DFT results

BaF6Mn2 in P-31m, trigonal | PBEsol | theoretical density 4.079 g/cc | average nearest-neighbour interatomic distance 2.164 Å | a-axis length 5.567 Å | lattice constant c 5.480 Å | mean bond length between the Ba site and its 6 nearest neighbours 2.594 Å
Cu3Ge in Pm-3m, cubic, at p = 9 GPa | PBEsol | theoretical density 9.393 g/cc | average nearest-neighbour interatomic distance 2.543 Å | mean first-shell distance at the Cu site 2.599 Å
Ga3U in P4/mmm, tetragonal | PBEsol (remark: not the ground state) | theoretical density 10.09 g/cc | average nearest-neighbour interatomic distance 2.958 Å | a-axis length 4.184 Å | lattice constant c 4.205 Å | mean bond length between the Ga site and its 12 nearest neighbours 2.963 Å [experiment: Ga3U (Cu3Au type, Pm-3m): density 9.686 g/cm³ (X-ray density)]
Cr2GaN in R-3m, rhombohedral | r2SCAN | theoretical density 6.645 g/cc | average nearest-neighbour interatomic distance 2.184 Å | a-axis length 2.911 Å | lattice constant c 19.18 Å | shortest Ga nearest-neighbor distance 2.665 Å [experiment: Cr2GaN (P63/mmc): density 6.82 g/cm³ (theoretical density from lattice parameters)]
Pd2SbSn in Amm2, orthorhombic | PBEsol | theoretical density 9.978 g/cc | average nearest-neighbour interatomic distance 2.765 Å | a-axis length 4.245 Å | lattice parameter b 3.460 Å | lattice constant c 10.27 Å | mean bond length between the Pd site and its 8 nearest neighbours 2.809 Å
Gd4PSnTe2 in Imma, orthorhombic, C2/m-ordered, unlike-pair fraction 62% | PBEsol | theoretical density 7.745 g/cc | average nearest-neighbour interatomic distance 3.007 Å | a-axis length 8.557 Å | lattice parameter b 12.11 Å | lattice constant c 8.557 Å
CaTiO3 in I4/m | r2SCAN | theoretical density 3.192 g/cc | average nearest-neighbour interatomic distance 1.913 Å | a-axis length 12.68 Å | lattice constant c 3.521 Å | mean bond length between the Ca site and its 5 nearest neighbours 2.323 Å [experiment: CaTiO3 (orthorhombic, Pnma): density 4.1 g/cm³]
Co2Ni in P-3m1 | PBEsol | theoretical density 9.420 g/cc | average nearest-neighbour interatomic distance 2.427 Å | a-axis length 2.447 Å | lattice constant c 6.002 Å | mean bond length between the Ni site and its 12 nearest neighbours 2.456 Å
Cd2O4Pt in Cmmm, orthorhombic | PBEsol | theoretical density 8.110 g/cc | average nearest-neighbour interatomic distance 2.114 Å | lattice parameter b 9.289 Å | lattice constant c 3.172 Å | mean bond length between the Cd site and its 6 nearest neighbours 2.340 Å
Ag2GeP6Si2Sn in P1, triclinic, P1-ordered, unlike-pair fraction 57% | r2SCAN | theoretical density 4.281 g/cc | average nearest-neighbour interatomic distance 2.313 Å | a-axis length 6.849 Å | lattice parameter b 8.627 Å | lattice constant c 8.635 Å
AlIn2O6Sc in C2/m, monoclinic | HSE06 | theoretical density 6.008 g/cc | average nearest-neighbour interatomic distance 1.958 Å | a-axis length 9.264 Å | lattice parameter b 5.454 Å | lattice constant c 5.163 Å | β (conventional cell) 122.6 °
CdCu2La2Zn in P-3m1, trigonal | r2SCAN | theoretical density 7.076 g/cc | average nearest-neighbour interatomic distance 2.835 Å | a-axis length 4.585 Å | lattice constant c 15.02 Å | mean bond length between the Cu site and its 3 nearest neighbours 2.647 Å
AlNi2Pd2 in I4/mmm, tetragonal | r2SCAN | theoretical density 9.210 g/cc | average nearest-neighbour interatomic distance 2.489 Å | a-axis length 2.955 Å | lattice constant c 14.75 Å | mean bond length between the Ni site and its 12 nearest neighbours 2.640 Å
Cd2SnGeP2Sb2 in C2 | r2SCAN | theoretical density 5.290 g/cc | average nearest-neighbour interatomic distance 2.526 Å | a-axis length 8.663 Å | lattice parameter b 12.00 Å | lattice constant c 6.068 Å | β (conventional cell) 134.1 °
Mo2NbO8 in C2/m, monoclinic | PBEsol | theoretical density 3.852 g/cc | average nearest-neighbour interatomic distance 1.808 Å | a-axis length 9.370 Å | lattice parameter b 5.887 Å | lattice constant c 6.562 Å | β (conventional cell) 100.6 °
KGaSiS4 in C2 | HSE06 | theoretical density 2.413 g/cc | average nearest-neighbour interatomic distance 2.283 Å | a-axis length 9.226 Å | lattice parameter b 25.69 Å | lattice constant c 6.496 Å | β (conventional cell) 134.7 °